| formula | symmetry | case | functional | remark | ionization potential [eV] |
|---|---|---|---|---|---|
| CuReO4 | I-4 | (100) surface | r²SCAN+rVV10 | - | 6.27 |
| ErScOS$_2$ | P4/nmm | (001)-oriented surface | DFT-r2SCAN | 4f levels left out | 5.42 |
| ZnSc$_2$Ga$_2$O$_7$ | R3m | (11$\bar{2}$0)-oriented surface | DFT-r2SCAN | - | 5.94 |
| Li$_3$LaSb$_2$ | P$\bar{3}$m1 | (0001)-oriented surface | DFT-r2SCAN | - | 3.40 |